Computed values

According to rev-vdW-DF2, the reaction MoBr4* → MoBr3* + Br* on Mo(110) precovered with 23.2 B per nm² (1.12 nm² cell) (remark: this method missed its lab check on clean surfaces' barriers; no saddle was found on the path) has an E_max(proposed path) − E(gas-phase reactant) of -1.51 eV.